Simulation summary

crystal, space group, method, formation energy [eV/atom]
monoclinic K3La(PO4)2, P2_1/m, r2SCAN meta-GGA, -2.83
orthorhombic RbZrVF7, Cmcm, r2SCAN+U, -3.58